Computed values

Hf2Ni3Si4 (Cmce), biaxial ε∥ = +3%, (001) plane | PW91 | density of states within about 0.4 eV of the Fermi energy 0.433 states/eV per atom
TaNbN2 (P2/m), at 3 GPa | PBE | density of states within about 0.4 eV of the Fermi energy 0.415 states/eV per atom
TaPI (P-6m2), +1.5% shear strain between [11-20] and [1-100] | r2SCAN+D3(BJ) | density of states within about 0.4 eV of the Fermi energy 0.543 states/eV per atom | ΔE vs. the undeformed cell 0.766 meV atom⁻¹ | shear stress 0.691 GPa
FeTe (iron telluride) (Cmme) | LDA | density of states within about 0.4 eV of the Fermi energy 0.871 states/eV per atom | largest atomic spin magnetic moment 1.644 μ_B; vs measured: FeTe (P4/nmm): ordered moment = 2.3 μB (for Fe, approximate)
δ3-molybdenum mononitride, uniaxially strained by -1% along [0001] | r2SCAN (remark: doubtful: the average over energy may be far from the value at the Fermi level itself, and can even change the other way) | density of states within about 0.4 eV of the Fermi energy 0.358 states/eV per atom
Ba2YTi3O8 (P4/mmm), +4.5% shear strain between [001] and [100] | PBE | density of states within about 0.4 eV of the Fermi energy 0.321 states/eV per atom | ΔE vs. the undeformed cell 6.288 meV atom⁻¹ | shear stress 3.417 GPa
Nb2CrN3 (P-6m2) | r2SCAN | density of states within about 0.4 eV of the Fermi energy 0.441 states/eV per atom
WFe (Cmmm) | PBE | density of states within about 0.4 eV of the Fermi energy 0.791 states/eV per atom | largest atomic spin magnetic moment 1.957 μ_B
tetragonal Pt3Al (P4/mbm) | PBEsol | density of states within about 0.4 eV of the Fermi energy 0.528 states/eV per atom
ZrMnSn2 (Pmm2), spins alternating (001) planes | PBE | density of states within about 0.4 eV of the Fermi energy 0.774 states/eV per atom | largest atomic spin magnetic moment 4.008 μ_B | E − EFM (FM-initialized reference) 54.79 meV per Mn atom
Ta2NbCN2 (Imm2), biaxial ε∥ = +1%, (001) plane | PBE | density of states within about 0.4 eV of the Fermi energy 0.242 states/eV per atom | ΔE vs. the undeformed cell 4.061 meV atom⁻¹ | mean in-plane stress σ∥ (positive = tensile) 5.517 GPa
pyrite-type nickel disulfide, +2% biaxial (001) strain at constant perpendicular cell length | PBEsol | density of states within about 0.4 eV of the Fermi energy 0.715 states/eV per atom | ΔE vs. the undeformed cell 8.626 meV atom⁻¹ | mean in-plane stress σ∥ (positive = tensile) 4.862 GPa